Simulation summary

With DFT (r2SCAN), we obtain for Rh2GaAs in Pmn21 a bulk modulus B of 167 GPa.
With DFT (r2SCAN), we obtain for Lu2Si2O7 in C2/m an E_form of -3.47 eV per atom.
With DFT (r2SCAN), we obtain for Ta₆C₅ in #12 a magnetic moment of 0.00 μ_B/atom.
Calculations on SrCu₃O₃ in #178 with DFT (r2SCAN) yield a magnetic moment of 0.14 μ_B/atom.
With DFT (r2SCAN), we obtain for Y2Mn3Ni in R-3m an E_form of -0.13 eV per atom.
With r2SCAN+D4, we obtain for W₂O₅I₂(100) in #15 an E_surf of 0.11 J m⁻².
With r2SCAN+U+rVV10, we obtain for Cs₄AgCu(HF₂)F₇ in #47 a shear modulus G of 9 GPa and an elastic modulus (E) of 24 GPa.
With r2SCAN+U, we obtain for V2SiO6 in P21/m a calculated lowest direct bandgap of 1.70 eV.